DFT results

wurtzite BN | r2SCAN+rVV10 | abs(E_v↑ − E_v↓) 0.00 eV | energy separation between the highest and second-highest valence bands at the VBM k-point 0.00 eV
Be1 Ge2 N4 Zn1 (space group Pmn21) | a calculation of effective masses (r2SCAN on HSE06's structure, without spin-orbit coupling) | abs(E_v↑ − E_v↓) 0.00 eV
Be2 Ga5 P5 Se2 (space group Imm2) | a calculation of effective masses (r2SCAN on HSE06's structure, without spin-orbit coupling) | abs(E_v↑ − E_v↓) 0.00 eV
In8Ga16AsN23 (space group Pm) | a calculation of effective masses (r2SCAN on HSE06's structure, without spin-orbit coupling) | abs(E_v↑ − E_v↓) 0.00 eV